Computed values

K₅AuO₂S [P4/mmm]
functional: HSE03+SOC
remark: without LO-TO splitting
top zone-centre optical mode: 617 cm-1

MgGa₂SnN₄ [I4̄2m]
functional: PBEsol
remark: without LO-TO splitting
top zone-centre optical mode: 648 cm-1

MoAs (molybdenum monoarsenide) [P4/nmm]
functional: HSE06
remark: without LO-TO splitting
top zone-centre optical mode: 286 cm-1

TiNbAu [P4/nmm], 8 GPa
functional: SevenNet-l3i5 (machine-learned potential)
remark: without LO-TO splitting
top zone-centre optical mode: 226 cm-1

BaLaTe2 [R-3m], +2% biaxial strain in the (0001) plane, other dimensions held
functional: r2SCAN
remark: without LO-TO splitting
top zone-centre optical mode: 125 cm-1

Hf₂SnTe₃H₆ [Cm]
functional: r2SCAN
remark: without LO-TO splitting
top zone-centre optical mode: 1226 cm-1

Ni₆In₅Sn [R32], shear strain of +1.5% between the [0001] and [11̄00] directions
functional: PBEsol
remark: without LO-TO splitting
top zone-centre optical mode: 234 cm-1

YNbO4 [Cmc21], on the lattice of LaNbO4
functional: PBEsol
remark: without LO-TO splitting
top zone-centre optical mode: 831 cm-1
expt.: unstrained YNbO4 (M fergusonite (monoclinic), C2/c): highest zone-centre phonon 832 cm⁻¹ (Raman-active modes only, Raman spectroscopy)